Simulation summary

When K2CoPt2S4 [C2/m] is calculated with r²SCAN+U, the net moment is 0.00 μB/atom.
We ran r2SCAN on DyFe6Ga6 [Immm] (remark: 4f moments left out) and found that its net moment is 1.01 μB/atom.